At the harmonic transition-state theory on rev-vdW-DF2 level, the reaction Ti(CH3)2Cp2* → Ti(CH3)2(Cp)* + (Cp)* on Si-terminated C54-TiSi2(111) precovered with 8.8 Si per nm² (lateral cell area: 1.82 nm²) (remark: this method missed its lab check on clean surfaces' barriers; a pose with a barely broken bond is lower; an adsorbed state may be short-lived; the search may have missed a lower arrangement of the layer; may be too fast, as any rise to the separated fragments isn't counted) shows a log10 k_fwd (s⁻¹) at 200 °C of -0.7, a log10 k_fwd (s⁻¹) at 300 °C of 1.6 and a log10 k_fwd (s⁻¹) at 400 °C of 3.2. According to harmonic transition-state theory on RPBE//rev-vdW-DF2, the surface reaction SiH₂N(CH₃)₂_ads → N(CH₃)₂_ads + SiH₂_ads at the Si/Ti-terminated (0001) surface of Ti₅Si₃ (remark: the program warned about an electronic state) has a log10 k_fwd (s⁻¹) at 200 °C of 1.0, a log10 k_fwd (s⁻¹) at 300 °C of 3.2, a log10 k_fwd (s⁻¹) at 400 °C of 4.8 and a 300 °C reverse rate constant per site at unit coverages, log10(k/s⁻¹) of 6.5. According to harmonic transition-state theory on rev-vdW-DF2, decomposition of adsorbed CHCHCCHCC to adsorbed CCHCC and adsorbed C₂H₂ on the Ir(100) surface (remark: this method missed its lab check on barriers) has a log10 k_fwd (s⁻¹) at 200 °C of -0.1, a log10 k_fwd (s⁻¹) at 300 °C of 2.2, a log10 k_fwd (s⁻¹) at 400 °C of 3.9 and a 300 °C reverse rate constant per site at unit coverages, log10(k/s⁻¹) of 2.1. At the harmonic transition-state theory on r2SCAN+rVV10//rev-vdW-DF2 level, the elementary step CH₃C(CH₂)(CH₃)NH₂* + * → CH₃C(CH₂)₂NH₂* + H* on Pt(111) (remark: the same calculation in rev-vdW-DF2 missed its lab check on barriers) shows a log10 k_fwd (s⁻¹) at 200 °C of 7.1, a log10 k_fwd (s⁻¹) at 300 °C of 8.1, a log10 k_fwd (s⁻¹) at 400 °C of 8.7 and a 300 °C reverse rate constant per site at unit coverages, log10(k/s⁻¹) of 3.5. At the harmonic transition-state theory on RPBE//rev-vdW-DF2 level, the elementary step CHC* + * → C2* + H* on Rh(100) shows a log10 k_fwd (s⁻¹) at 200 °C of -2.1, a log10 k_fwd (s⁻¹) at 300 °C of 0.6, a log10 k_fwd (s⁻¹) at 400 °C of 2.5 and a 300 °C reverse rate constant per site at unit coverages, log10(k/s⁻¹) of 7.0. At the harmonic transition-state theory on RPBE//rev-vdW-DF2 level, the reaction MoO2(acac)2* → MoO2(acac)* + acac* on Mo(321) precovered with 9.0 NH per nm² (1.67 nm² cell, acac: acetylacetonate) (remark: the layer rearranges into a higher form than its reference, and a lower one may exist; the barrier may be far too high, as the path may not begin at the reactant's lowest pose; the surface itself rearranges; the search may have missed a lower arrangement of the layer; only an estimate, as no saddle converged; may be too fast, as any rise to the separated fragments isn't counted) shows a log10 k_fwd (s⁻¹) at 200 °C of -2.6, a log10 k_fwd (s⁻¹) at 300 °C of 0.2 and a log10 k_fwd (s⁻¹) at 400 °C of 2.1. According to harmonic transition-state theory on rev-vdW-DF2, the reaction BHN(C(CH3)(NCH3))(CH3)* → BN(C(CH3)(NCH3))(CH3)* + H* on Ru(10-11) (remark: this method missed its lab check on barriers) has a log10 k_fwd (s⁻¹) at 200 °C of 12.7, a log10 k_fwd (s⁻¹) at 300 °C of 12.8, a log10 k_fwd (s⁻¹) at 400 °C of 12.8 and a 300 °C reverse rate constant per site at unit coverages, log10(k/s⁻¹) of 7.4. According to harmonic transition-state theory on optB88-vdW//rev-vdW-DF2, the reaction Hf(CH3)2(Cp)* → Hf(CH3)2* + (Cp)* on Si-terminated HfSi(210) (axes b < c < a) (remark: the same calculation in rev-vdW-DF2 missed its lab check on barriers; DFT didn't follow the whole path) has a log10 k_fwd (s⁻¹) at 200 °C of 0.1, a log10 k_fwd (s⁻¹) at 300 °C of 2.5, a log10 k_fwd (s⁻¹) at 400 °C of 4.2 and a 300 °C reverse rate constant per site at unit coverages, log10(k/s⁻¹) of 8.5. According to harmonic transition-state theory on RPBE//rev-vdW-DF2, the reaction Si2H6* → 2 SiH3* on Ni-terminated δ-Ni2Si(100) (axes b < a < c) precovered with 13.4 Si per nm² (lateral cell area: 1.05 nm²) (remark: the reactant is unbound in this method, so this means little) has a log10 k_fwd (s⁻¹) at 200 °C of -0.3, a log10 k_fwd (s⁻¹) at 300 °C of 1.8 and a log10 k_fwd (s⁻¹) at 400 °C of 3.4. At the harmonic transition-state theory on r2SCAN+rVV10//rev-vdW-DF2 level, SiBr₂N(CH₃)₂* → N(CH₃)₂* + SiBr₂* on Si-terminated Mo₅Si₃(110) (remark: the same calculation in rev-vdW-DF2 missed its lab check on barriers) shows a log10 k_fwd (s⁻¹) at 200 °C of 7.6, a log10 k_fwd (s⁻¹) at 300 °C of 8.7, a log10 k_fwd (s⁻¹) at 400 °C of 9.5 and a 300 °C reverse rate constant per site at unit coverages, log10(k/s⁻¹) of 2.6. According to harmonic transition-state theory on rev-vdW-DF2, the reaction Zr(N(CH3)2)2* → Zr(N(CH3)2)* + N(CH3)2* on Al-terminated D023-ZrAl3(110) (remark: this method missed its lab check on barriers; a much lower path may exist; no saddle was found on the path) has a log10 k_fwd (s⁻¹) at 200 °C of 2.2, a log10 k_fwd (s⁻¹) at 300 °C of 4.2, a log10 k_fwd (s⁻¹) at 400 °C of 5.6 and a 300 °C reverse rate constant per site at unit coverages, log10(k/s⁻¹) of 3.9. At the harmonic transition-state theory on rev-vdW-DF2 level, the splitting of surface-bound AlCl₃ into surface-bound AlCl₂ and Cl on the Al/Co-terminated (110) face of CoAl already carrying 14.3 adsorbed aluminum atoms per square nanometer (lateral cell area: 0.91 nm²) (remark: this method missed its lab check on clean surfaces' barriers; may be too fast, as any rise to the separated fragments isn't counted) shows a log10 k_fwd (s⁻¹) at 200 °C of 11.2, a log10 k_fwd (s⁻¹) at 300 °C of 11.5, a log10 k_fwd (s⁻¹) at 400 °C of 11.7 and a log10 of the reaction probability per gas-surface collision at 300 °C of 0.0. At the harmonic transition-state theory on optB88-vdW//rev-vdW-DF2 level, Ti(CH₃CH(CH₃)OH)(NH₂)* → Ti(NH₂)* + CH₃CH(CH₃)OH* on the N/Ti-terminated TiN(100) surface (remark: the same calculation in rev-vdW-DF2 missed its lab check on barriers; only an estimate, as no saddle converged) shows a log10 k_fwd (s⁻¹) at 200 °C of 7.5, a log10 k_fwd (s⁻¹) at 300 °C of 8.4 and a log10 k_fwd (s⁻¹) at 400 °C of 9.0. At the harmonic transition-state theory on RPBE//rev-vdW-DF2 level, the elementary step SiCl₃CH₃* + * → SiCl₂CH₃* + Cl* on Co(0001) (remark: further bonds break past the saddle; the reactant is unbound in this method, so this means little) shows a log10 k_fwd (s⁻¹) at 200 °C of 1.9, a log10 k_fwd (s⁻¹) at 300 °C of 3.8 and a log10 k_fwd (s⁻¹) at 400 °C of 5.0. At the harmonic transition-state theory on rev-vdW-DF2 level, the step in which adsorbed cyclo[C(CH₂)CCHCHCH] gives up H to the Si-terminated ZrSi₂(021) surface (axes c < a < b), leaving cyclo[C(CH)CCHCHCH]* (remark: this method missed its lab check on barriers; the barrier may be far too high, as the path may not begin at the reactant's lowest pose) shows a log10 k_fwd (s⁻¹) at 200 °C of 4.6, a log10 k_fwd (s⁻¹) at 300 °C of 6.2, a log10 k_fwd (s⁻¹) at 400 °C of 7.4 and a 300 °C reverse rate constant per site at unit coverages, log10(k/s⁻¹) of 2.3. At the harmonic transition-state theory on RPBE//rev-vdW-DF2 level, CH₃NCH* → CH₃N* + CH* on Al-terminated Ni₂Al₃(101̄1) shows a log10 k_fwd (s⁻¹) at 200 °C of -0.7, a log10 k_fwd (s⁻¹) at 300 °C of 1.9, a log10 k_fwd (s⁻¹) at 400 °C of 3.8 and a 300 °C reverse rate constant per site at unit coverages, log10(k/s⁻¹) of -9.3. At the harmonic transition-state theory on optB88-vdW//rev-vdW-DF2 level, the surface dissociation step SiFI₂* + * → SiI₂* + F* on Co/Si-terminated CoSi₂(110) (remark: the same calculation in rev-vdW-DF2 missed its lab check on barriers) shows a log10 k_fwd (s⁻¹) at 200 °C of 4.1, a log10 k_fwd (s⁻¹) at 300 °C of 5.5 and a log10 k_fwd (s⁻¹) at 400 °C of 6.6. According to harmonic transition-state theory on RPBE//rev-vdW-DF2, the surface dissociation step C₂H₅* + * → C₂H₄* + H* on Al/Ru-terminated RuAl(110) has a log10 k_fwd (s⁻¹) at 200 °C of 12.6, a log10 k_fwd (s⁻¹) at 300 °C of 12.7, a log10 k_fwd (s⁻¹) at 400 °C of 12.8 and a 300 °C reverse rate constant per site at unit coverages, log10(k/s⁻¹) of 8.1. At the harmonic transition-state theory on RPBE//rev-vdW-DF2 level, the surface dissociation step COH* + * → CO* + H* on Hf/N-terminated HfN(100) shows a log10 k_fwd (s⁻¹) at 200 °C of 4.8, a log10 k_fwd (s⁻¹) at 300 °C of 6.2, a log10 k_fwd (s⁻¹) at 400 °C of 7.1 and a 300 °C reverse rate constant per site at unit coverages, log10(k/s⁻¹) of -12.6. According to harmonic transition-state theory on optB88-vdW//rev-vdW-DF2, CH₃C(CH₂)N(ads) → CH₃C(CH)N(ads) + H(ads) on NiSi(010) (Ni/Si termination, b < a < c) (remark: the same calculation in rev-vdW-DF2 missed its lab check on barriers) has a log10 k_fwd (s⁻¹) at 200 °C of 1.5, a log10 k_fwd (s⁻¹) at 300 °C of 3.6, a log10 k_fwd (s⁻¹) at 400 °C of 5.0 and a 300 °C reverse rate constant per site at unit coverages, log10(k/s⁻¹) of 4.3. According to harmonic transition-state theory on RPBE//rev-vdW-DF2, the reaction Mo(N(CH3)2)4* → Mo(N(CH3)2)3* + N(CH3)2* on Si-terminated tetragonal MoSi2(112) precovered with 3.6 N(CH3)2 per nm² (lateral cell area: 1.65 nm²) (remark: may be too fast, as any rise to the separated fragments isn't counted; the reactant is unbound in this method, so this means little) has a log10 k_fwd (s⁻¹) at 200 °C of -21.8, a log10 k_fwd (s⁻¹) at 300 °C of -16.0 and a log10 k_fwd (s⁻¹) at 400 °C of -11.9. According to harmonic transition-state theory on r2SCAN+rVV10//rev-vdW-DF2, the surface reaction Ir(PF₃)* ⟶ Ir* + PF₃* over Si-terminated IrSi (011) (b < a < c) bearing 16.5 Si per nm² of precoverage (lateral cell area: 1.57 nm²) (remark: the same calculation in rev-vdW-DF2 missed its lab check on clean surfaces' barriers; the surface itself rearranges; the layer rearranges into a higher form than its reference, and a lower one may exist; only an estimate, as no saddle converged) has a log10 k_fwd (s⁻¹) at 200 °C of -1.2, a log10 k_fwd (s⁻¹) at 300 °C of 1.5 and a log10 k_fwd (s⁻¹) at 400 °C of 3.3. At the harmonic transition-state theory on rev-vdW-DF2 level, the reaction TaCp2N* → TaCp2* + N* on N-terminated ε-TaN(10-11) (remark: this method missed its lab check on barriers; an adsorbate's ring lies on the surface, and has nearly left its metal; the saddle has no imaginary mode on a rigid slab; the barrier may be far too high, as the path may not begin at the reactant's lowest pose) shows a log10 k_fwd (s⁻¹) at 200 °C of -3.9, a log10 k_fwd (s⁻¹) at 300 °C of -1.1 and a log10 k_fwd (s⁻¹) at 400 °C of 0.8. At the harmonic transition-state theory on optB88-vdW//rev-vdW-DF2 level, SiH₃N(CH₃)₂(a) → SiH₂N(CH₃)₂(a) + H(a) on Si-terminated TaSi₂(101̄2) predosed to a coverage of 17.7 Ta atoms/nm² (lateral cell area: 1.53 nm²) (remark: the same calculation in rev-vdW-DF2 missed its lab check on clean surfaces' barriers; an adsorbed state may be short-lived; it may split as it lands; the layer has a lower arrangement that the search missed; may be too fast, as any rise to the separated fragments isn't counted) shows a log10 k_fwd (s⁻¹) at 200 °C of 11.1, a log10 k_fwd (s⁻¹) at 300 °C of 11.5 and a log10 k_fwd (s⁻¹) at 400 °C of 11.7. At the harmonic transition-state theory on RPBE//rev-vdW-DF2 level, the PCH₃* → CH₃* + P* step on the (001) face of Al/Cu-terminated η2-CuAl, indexed with b < c < a shows a log10 k_fwd (s⁻¹) at 200 °C of 0.3, a log10 k_fwd (s⁻¹) at 300 °C of 2.5, a log10 k_fwd (s⁻¹) at 400 °C of 4.1 and a 300 °C reverse rate constant per site at unit coverages, log10(k/s⁻¹) of -2.8. At the harmonic transition-state theory on optB88-vdW//rev-vdW-DF2 level, Ni(PF₃)₄_ads → Ni(PF₃)₃_ads + PF₃_ads on the Al/Ni-terminated (110) face of NiAl (areal density of preadsorbed Ni = 21.9 nm⁻²) (lateral cell area: 1.64 nm²) (remark: the same calculation in rev-vdW-DF2 missed its lab check on clean surfaces' barriers; the program warned about an electronic state; only an estimate, as no saddle converged; may be too fast, as any rise to the separated fragments isn't counted; further bonds break past the saddle) shows a log10 k_fwd (s⁻¹) at 200 °C of 7.4, a log10 k_fwd (s⁻¹) at 300 °C of 8.0, a log10 k_fwd (s⁻¹) at 400 °C of 8.4 and a log10 of the reaction probability per gas-surface collision at 300 °C of -2.8. At the harmonic transition-state theory on r2SCAN+rVV10//rev-vdW-DF2 level, AlH(CH₃)₂* → AlH(CH₃)* + CH₃* over IrAl(110) terminated by Al and Ir, CH₂CHCH₂ precoverage 2.9 nm⁻² (lateral cell area: 1.02 nm²) (remark: the same calculation in rev-vdW-DF2 missed its lab check on clean surfaces' barriers; the barrier may be far too high, as the path may not begin at the reactant's lowest pose) shows a log10 k_fwd (s⁻¹) at 200 °C of -1.6, a log10 k_fwd (s⁻¹) at 300 °C of 0.9, a log10 k_fwd (s⁻¹) at 400 °C of 2.7 and a log10(s_r) at 300 °C, with s_r the reactive sticking coefficient without blocking by the layer of 0.0. According to harmonic transition-state theory on optB88-vdW//rev-vdW-DF2, the reaction Co(Me-amd)2* → Co(CH3NC(CH3)NCH2)(Me-amd)* + H* on Co/Si-terminated CoSi(100) precovered with 3.8 I per nm² (1.56 nm² cell, Me-amd: N,N'-dimethylacetamidinate) (remark: the same calculation in rev-vdW-DF2 missed its lab check on clean surfaces' barriers; the barrier may be far too high, as the path may not begin at the reactant's lowest pose; the search may have missed a lower arrangement of the layer; may be too fast, as any rise to the separated fragments isn't counted) has a log10 k_fwd (s⁻¹) at 200 °C of -8.3, a log10 k_fwd (s⁻¹) at 300 °C of -4.4 and a log10 k_fwd (s⁻¹) at 400 °C of -1.7. At the harmonic transition-state theory on RPBE//rev-vdW-DF2 level, the reaction Si2H6* → SiH3SiH2* + H* on Si-terminated MnP-type RhSi(011) (axes b < a < c) precovered with 4.4 PF3 per nm² (lateral cell area: 1.58 nm²) (remark: an adsorbed state may be short-lived; the reactant is unbound in this method, so this means little) shows a log10 k_fwd (s⁻¹) at 200 °C of 2.7, a log10 k_fwd (s⁻¹) at 300 °C of 4.1 and a log10 k_fwd (s⁻¹) at 400 °C of 5.1.